gas-phase reaction SiCl3(NHtBu) → SiCl3(NH2) + Me2C=CH2 by r2SCAN-D4//PBE0-D3(BJ) (remark: not checked against measurements) → heat of reaction at 298 K (ΔH, negative if exothermic) 64.6 kJ/mol